Computed values

According to r2SCAN+rVV10, Tl7CaCd12Te8F17 (Imm2) has a net magnetic moment of 0.00 μB per atom. According to DFT (r2SCAN), YCuIn (P-62m) has a net magnetic moment of 0.00 μB per atom. At the DFT (r2SCAN) level, Al2TeO6 (P42/mnm) shows a net magnetic moment of 0.00 μB per atom. At the DFT (r2SCAN) level, Sr3Cu2Sc2O5S2 (I4/mmm) shows a net magnetic moment of 0.00 μB per atom. At the DFT (r2SCAN) level, Sc3P (Cmcm) shows a net magnetic moment of 0.00 μB per atom. At the DFT (r2SCAN) level, ScCoNi2Be2 (Cmmm) shows a net magnetic moment of 0.20 μB per atom. According to DFT (r2SCAN), NaMgZnAlS4 (I-4) has a net magnetic moment of 0.00 μB per atom. According to DFT (r2SCAN), V2B (I4/mcm) has a net magnetic moment of 0.00 μB per atom.